Computed values

1. PtRh2Mg3 [Cmmm]: r2SCAN C11 228 GPa, C12 66.1 GPa, C13 107 GPa, C22 228 GPa, C23 105 GPa, C33 169 GPa
2. PdLaBa2O6 [Fm-3m]: r2SCAN elastic shear modulus 47.0 GPa, Young's modulus 126 GPa, Poisson ratio (ν) 0.34, density 6.52 g/cm³, bulk modulus B 128 GPa, universal anisotropy index (5G_V/GR + KV/KR − 6) 1.9
3. NaAc2InTe4 [P2/m]: r²SCAN+rVV10 electron effective mass mn* (density of states) 1.0 m_0, NC (300 K) 2.6e+19 per cm³, energy offset of the second conduction band from the first 0.00 eV, hole effective mass 0.29 m_0, effective hole mass for density of states calculations 0.28 m_0, valence-band effective DOS at 300 K 3.8e+18 per cm³
4. GaZn3Cu4 [P4/mmm]: r2SCAN hyperbolic bandwidth 0.00 eV, interband ε2 averaged over 800–2500 nm 7.1
5. Ag3CuF8 [R-3m]: r2SCAN (remark: metallic, and in good metals electrons carry most of the heat) B/G 3.90, speed of longitudinal sound waves 4.73 km s⁻¹, shear-wave speed cs 2.07 km s⁻¹, average sound speed v_avg 2.34 km s⁻¹, θ_Debye 299 K, minimum lattice contribution to the thermal conductivity 0.91 W/(m K)
6. NiMg3Sc4 [P4/mmm]: r2SCAN ε″ (interband, 3 eV) 9.3, ε″ (interband, 5 eV) 7.3
7. Pt2HfCa [P4/mmm]: r2SCAN C11 176 GPa, C12 91.3 GPa, C13 70.0 GPa, C33 157 GPa, C44 36.7 GPa, C66 53.0 GPa
8. La2TeF4 [R-3m]: r2SCAN me* 5.50 m_0